Simulation summary

r2SCAN meta-GGA run on Li₂Mg₄Zn₃ (P3̄m1) finished: formation energy from the elements = -0.12 eV atom⁻¹
r2SCAN meta-GGA run on Sc₂CoSi₂ (C2/m) finished: formation energy from the elements = -0.82 eV atom⁻¹
r2SCANh run on La₁₂Ag₃InGe₄S₂₈ (P3), treated as non-magnetic finished: formation energy from the elements = -1.78 eV atom⁻¹
r2SCAN meta-GGA run on Ag₂ZnSiTeS₃ (Cm) finished: formation energy from the elements = -0.47 eV atom⁻¹
r2SCAN meta-GGA run on FeNi15Sb4 (P21/m) finished: formation energy from the elements = -0.08 eV atom⁻¹
r2SCAN meta-GGA run on AgZnGaSe₃ (Cm) finished: formation energy from the elements = -0.62 eV atom⁻¹
r2SCAN meta-GGA run on MgCoNi (Imma) finished: formation energy from the elements = -0.07 eV atom⁻¹
r2SCAN meta-GGA run on Y₂Ni₂₁B₆ (Fm3̄m), treated as non-magnetic finished: formation energy from the elements = -0.31 eV atom⁻¹
r2SCAN meta-GGA run on Fe₈Al (I4/mmm) finished: formation energy from the elements = -0.07 eV atom⁻¹
vdW-DF3-opt2 run on Sr4Te3 (R-3m) finished: formation energy from the elements = -1.48 eV atom⁻¹
r2SCAN meta-GGA run on Lu₃SiC (Cmcm) finished: formation energy from the elements = -0.64 eV atom⁻¹
r2SCAN meta-GGA run on Ta₃MoN₂ (P4mm) finished: formation energy from the elements = -0.89 eV atom⁻¹
r2SCAN+rVV10 run on Pd₃Bi (Pmma) finished: formation energy from the elements = -0.26 eV atom⁻¹
r2SCAN meta-GGA run on Pr₂Ni₂Ag (Cmmm) finished: formation energy from the elements = -0.28 eV atom⁻¹
HSE06 hybrid DFT run on moissanite-6H (SiC) finished: formation energy from the elements = -0.28 eV atom⁻¹ [lab value: formation enthalpy = -65.2 kJ/mol (6H, 298 K)]
r2SCAN meta-GGA run on YRu₂P₂ (I4/mmm) finished: formation energy from the elements = -1.13 eV atom⁻¹